DFT results

the gas-phase protolysis HfCl2I2 + HI → HfClI3 + HCl by PW6B95-D3(BJ)//ωB97X-D3(BJ) (remark: the same calculation in ωB97M-V missed its lab check on transition metals' reaction enthalpies) => reaction enthalpy at 298 K 13.4 kJ/mol
amorphous GaZnO_x (Ga/Zn = 1/1), O atom (neighbours Ga at 1.88 Å (which has 4 O), Ga at 1.92 Å (4 O), Ga at 1.98 Å (4 O); 1.92 Å from the defect) at an O vacancy (charge +2; the missing O was bonded to 2 Ga and 2 Zn; nearest metals Ga at 1.8 Å, Ga at 2.4 Å, Zn at 2.5 Å, Zn at 2.8 Å and Zn at 2.8 Å) by LAK with a full core hole on r²SCAN geometries (remark: such values missed their lab check; a learned potential made the glass; includes a lasting rearrangement of the glass) => shift of the onset of the O K-edge absorption (relative to the same atom without the defect) 0.04 eV, shift of the centroid of the O K-edge absorption (relative to the same atom without the defect) -0.27 eV